First-principles data

SOGGA run on LaIrIn2 (space group Cmcm) finished: heat of formation = -0.58 eV per atom
GGA-PBEsol run on Ti4C2AsP (space group P-6m2) finished: heat of formation = -1.05 eV per atom
r2SCAN+D3(BJ)-ATM run on Hf2GeTiO8 (space group Cmm2) finished: heat of formation = -3.14 eV per atom
PET-OMat-S+D3(BJ) (machine-learned potential) run on AlInS3 (space group Cc) finished: heat of formation = -0.86 eV per atom